Computed values

At the PET-OMAD-S (machine-learned potential) level, monoclinic LiAg2AsTe2Se2 (C2) shows a transverse speed of sound in a polycrystal of 1.169 km/s and an elastic Debye temperature of 131.4 K.